First-principles data

With r2SCAN+rVV10, we obtain for SnCoNiCuS<sub>4</sub> (I-4) (remark: the magnetic order is undecided) a largest atomic moment of 2.14 μB and a magnetisation of 0.00 T. With DFT (r2SCAN), we obtain for cubic VSrO<sub>3</sub> a largest atomic moment of 0.82 μB, a magnetisation of 0.21 T, a size of the spin polarisation at Fermi level of 99 % and a lead of parallel spins over the best other order of 4 meV per magnetic atom. Calculations on TaMnLiS<sub>3</sub> (P3m1) with DFT (r2SCAN) yield a largest atomic moment of 3.91 μB, a magnetisation of 0.00 T and a lead of parallel spins over the best other order of -246 meV per magnetic atom. Calculations on Fe<sub>2</sub>LiRbO<sub>4</sub> (P2<sub>1</sub>/c) with r2SCAN+U yield a largest atomic moment of 3.70 μB, a magnetisation of 0.00 T and a lead of parallel spins over the best other order of -274 meV per magnetic atom. With DFT (r2SCAN), we obtain for Pd<sub>3</sub>Ni<sub>2</sub> (R-3m) a largest atomic moment of 1.11 μB, a magnetisation of 0.00 T, a size of the spin polarisation at Fermi level of 0.00 % and a lead of parallel spins over the best other order of -7 meV per magnetic atom. With hybrid DFT (HSE06), we obtain for Tc<sub>2</sub>SnSrO<sub>6</sub> (R3) a largest atomic moment of 1.60 μB, a magnetisation of 0.00 T and a lead of parallel spins over the best other order of -258 meV per magnetic atom. With r2SCAN+U, we obtain for NiGeWO<sub>6</sub> (P1) (remark: the magnetic order is undecided) a largest atomic moment of 1.69 μB, a magnetisation of 0.22 T and a lead of parallel spins over the best other order of 0.0 meV per magnetic atom. Calculations on CuMgNi2O4 (I4/mmm) with r2SCAN+U (remark: the magnetic order is undecided) yield a largest atomic moment of 1.65 μB and a magnetisation of 0.00 T.